First-principles data

crystal  system  theory  remark  N 1s core-level shift with respect to N bound to 2 C and Si in gaseous bis(dimethylamino)dimethylsilane [eV]
SiO2(101) (α-cristobalite, single SiOH: 4.9 nm⁻²)  N atom (in C5H15N2Si; bonded to 2 C and Si) of the adsorbed product of the step O-H* + SiMe2(NMe2)2 → O-SiMe(NMe2)2* + CH4, coverage 0.61 per nm²  PBEsol ΔSCF on r2SCAN+rVV10 geometries  not checked against measurements; the product may have lower forms  0.30